Simulation summary

Br1 Cl1 Gd1 I1 (space group C2/m) was studied in r2SCAN+rVV10 (remark: the magnetic order is undecided), where its total magnetic moment per atom equals 1.75 μB per atom.
Within r²SCAN, Be1 N2 Si1 (space group P41212) is found to have a total magnetic moment per atom of 0.00 μB per atom.
Within r2SCAN+rVV10, rammelsbergite (NiAs2) (space group Pnnm) is found to have a total magnetic moment per atom of 0.00 μB per atom.
Within r2SCAN+rVV10, Au2Al (space group Fm-3m) is found to have a total magnetic moment per atom of 0.00 μB per atom.
Within r2SCANh, Ac2 O6 Ti1 Zn1 (space group Fm-3m) is found to have a total magnetic moment per atom of 0.00 μB per atom.
Within r2SCAN+rVV10, Pb2SnO6 (space group P-31m) is found to have a total magnetic moment per atom of 0.00 μB per atom.
Ti6CN6 (space group R-3) was studied in r²SCAN, where its total magnetic moment per atom equals 0.00 μB per atom.
Hf1 Sc1 Si2 V2 (space group I4mm) was studied in r²SCAN, where its total magnetic moment per atom equals 0.00 μB per atom.